Simulation summary

PET-OMat-S (machine-learned potential) gives the (100) surface of VNbO4 (I-4m2) (3.9 Å film) a specific surface energy of 0.56 J m⁻². GGA-PBE gives orthorhombic HfZrSn2O8 (P222, orthorhombic) an E_form of -2.48 eV per atom. GGA-PBEsol gives the (11-20) facet of rhombohedral PbSnSeTe (R3m, rhombohedral) (8.8 Å thick film) an ionization potential of 4.61 eV. HSE06@PBE gives the (1 0 0) facet of monoclinic SnSi3 (P2/m, monoclinic) (22.8 Å slab, dangling bonds saturated with H) a calculated energy band gap of 0.87 eV.